Calculations on an interstitial H atom neighboring C replacing Al in alpha-aluminum oxide (R-3c, rhombohedral) (charge 0) with DFT-r2SCAN (remark: such values missed their lab check, which had only other elements) yield an Al 2p XPS binding energy shift from the pristine host (initial-state approximation, one atom 2.7 Å away from the defect center) of -0.64 eV, a mean initial-state Al 2p binding energy shift of 3 atoms at 2.8 Å from the defect centre, relative to the pristine crystal of -0.01 eV, an Al 2p XPS binding energy shift from the pristine host (initial-state approximation, one atom 3.2 Å away from the defect center) of 0.26 eV and an Al 2p XPS binding energy shift from the pristine host (initial-state approximation, one atom 3.6 Å away from the defect center) of -0.45 eV.
With DFT-r2SCAN, we obtain for Y replacing Al in w-aluminum nitride (charge 0) (remark: such values missed their lab check, which had only other elements) a mean initial-state Al 2p binding energy shift of 3 atoms at 3.1 Å from the defect centre, relative to the pristine crystal of -0.04 eV, an Al 2p BE(defective) − BE(pristine), initial state only, 6-atom mean for the lower-valued of 2 kinds of site at 3.2 Å from the defect centre of -0.09 eV, an initial-state ΔE_B(Al 2p) w.r.t. perfect crystal (one atom at r = 3.2 Å from defect center, higher-valued of 2 site types at this r) of -0.02 eV and an Al 2p XPS binding energy shift from the pristine host (initial-state approximation, one atom 4.9 Å away from the defect center) of 0.27 eV.